DFT results

r2SCAN+rVV10 gives Li2EuBe2Ge2 in R-3m a shear modulus of 54.6 GPa and a Young's modulus of 124 GPa.

r²SCAN predicts that Ti2CdC in P63/mmc has a shear modulus of 69 GPa and a Young's modulus of 174 GPa.

r²SCAN predicts that LaNiZn4Ge2 in P4/mmm has a shear modulus of 41 GPa and a Young's modulus of 106 GPa.

GGA-PBE gives Nb4MoC5 in I4/m a shear modulus of 194 GPa and a Young's modulus of 481 GPa.

r²SCAN gives CaWMoO7 in P1 a shear modulus of 23 GPa and a Young's modulus of 60 GPa.

r²SCAN gives ZrTi2BeN in Cmcm a shear modulus of 96 GPa and a Young's modulus of 237 GPa.

r2SCAN+rVV10 predicts that CoScTe in F-43m has a shear modulus of 76 GPa and a Young's modulus of 190 GPa.

r²SCAN gives YNi2Si in P63/mmc a shear modulus of 54 GPa and a Young's modulus of 140 GPa.

r²SCAN predicts that LaRh2As2 in I4/mmm has a shear modulus of 22 GPa and a Young's modulus of 62 GPa.

r²SCAN predicts that UReB3 in P63/mmc has a shear modulus of 196 GPa and a Young's modulus of 468 GPa.

r²SCAN gives Hf3ZrTiZn4 in I4mm (no spin) a shear modulus of 58 GPa and a Young's modulus of 150 GPa.

r²SCAN predicts that VOsP in Pnma (nonmagnetic calculation) has a shear modulus of 88 GPa and a Young's modulus of 238 GPa.

r2SCAN+rVV10 gives K2SnAs2 in Ibam a shear modulus of 8 GPa and a Young's modulus of 22 GPa.

GGA-PBE predicts that EuMo2Si2B4 in Immm has a shear modulus of 96 GPa and a Young's modulus of 245 GPa.

GGA-PBE predicts that PrOs4Si2 in Cmmm has a shear modulus of 138.7 GPa and a Young's modulus of 342 GPa.

GGA-PBE predicts that CuCoO2 delafossite has a shear modulus of 69 GPa and a Young's modulus of 183 GPa.